At the PBEsol+DMFT level, Co2Pt3Ni in P1 shows a calculated band gap of 0.00 eV.